DFT results

Within DFT-r2SCAN, LiSrHg2 intermetallic [#225] is found to have a net spin moment of 0.00 Bohr magnetons per atom. LiPdGe2 (lithium palladium germanide) [#55] was studied in DFT-r2SCAN, where its net spin moment equals 0.00 Bohr magnetons per atom. Within DFT-PBE, Zr3In [I4/mmm] is found to have a net spin moment of 0.00 Bohr magnetons per atom. HBrO [#19] was studied in r²SCAN+rVV10, where its net spin moment equals 0.00 Bohr magnetons per atom. PrHoO2Te [#107] was studied in DFT-r2SCAN (remark: 4f moments left out), where its net spin moment equals 0.00 Bohr magnetons per atom. Within DFT-r2SCAN, cesium tetraiodomercurate [#139] is found to have a net spin moment of 0.00 Bohr magnetons per atom. Within DFT-r2SCAN, K2PtI4 (potassium platinum iodide) [#123] is found to have a net spin moment of 0.00 Bohr magnetons per atom. Within DFT-r2SCAN, NaAu [P63/mmc] is found to have a net spin moment of 0.00 Bohr magnetons per atom. KLiBeO2 [C2/c] was studied in DFT-r2SCAN, where its net spin moment equals 0.00 Bohr magnetons per atom. Within r²SCAN+rVV10, Pb2PoSe [#123] is found to have a net spin moment of 0.00 Bohr magnetons per atom. Na2SiTe4 [P-1] was studied in r²SCAN+rVV10, where its net spin moment equals 0.00 Bohr magnetons per atom. ZnCrF8 [R-3] was studied in r²SCAN+rVV10, where its net spin moment equals 0.00 Bohr magnetons per atom. NaBaHg2F5 (sodium barium mercury fluoride) [#140] was studied in r²SCAN+rVV10, where its net spin moment equals 0.00 Bohr magnetons per atom. Within DFT-PBEsol, Ir2ZnAl [P4/mmm] is found to have a net spin moment of 0.00 Bohr magnetons per atom. Within HSE06+D3, HfSnTe4 [Cmc21] is found to have a net spin moment of 0.00 Bohr magnetons per atom. PbPtO3 (lead platinum oxide) [#227] was studied in DFT-r2SCAN, where its net spin moment equals 0.00 Bohr magnetons per atom. Within r²SCAN+rVV10, Zr2SnO6 [C2/m] is found to have a net spin moment of 0.00 Bohr magnetons per atom. Within DFT-r2SCAN, Sr3Ti3O6(BO3)2 [P-62m] is found to have a net spin moment of 0.00 Bohr magnetons per atom. magnesium indium telluride [#31] was studied in r²SCAN+rVV10, where its net spin moment equals 0.00 Bohr magnetons per atom. Within DFT-r2SCAN, Li19Nb3Rh2Te5 [P4mm] is found to have a net spin moment of 0.00 Bohr magnetons per atom. RbAlSn intermetallic [#129] was studied in DFT-r2SCAN, where its net spin moment equals 0.00 Bohr magnetons per atom. Within r²SCAN+D4, BiGaTe (bismuth gallium telluride) [#166] is found to have a net spin moment of 0.00 Bohr magnetons per atom. Within rev-vdW-DF2, KAsS2 [#7] is found to have a net spin moment of 0.00 Bohr magnetons per atom. Within r²SCAN+rVV10, K2BrClF2 [#8] is found to have a net spin moment of 0.00 Bohr magnetons per atom. Within r²SCAN+rVV10, ZnAl2SiP4 [#17] is found to have a net spin moment of 0.00 Bohr magnetons per atom. NaMgAl(CN2)F4 [#62] was studied in DFT-r2SCAN, where its net spin moment equals 0.00 Bohr magnetons per atom. VNiB2 (vanadium nickel boride) [#62] was studied in DFT-r2SCAN, where its net spin moment equals 0.00 Bohr magnetons per atom. 1T-LiTiS2 [P-3m1] was studied in r²SCAN+rVV10 (remark: the magnetic order is undecided), where its net spin moment equals 0.21 Bohr magnetons per atom. Within DFT-PBEsol, MgAl6Te2 (magnesium aluminum telluride) [#115] is found to have a net spin moment of 0.00 Bohr magnetons per atom. LiAl(BF4)F3 [#146] was studied in r²SCAN+rVV10, where its net spin moment equals 0.00 Bohr magnetons per atom. Within r²SCAN+rVV10, Ag2TiOF4 [#62] is found to have a net spin moment of 0.00 Bohr magnetons per atom. SrHgTl2 [Cmcm] was studied in DFT-r2SCAN, where its net spin moment equals 0.00 Bohr magnetons per atom.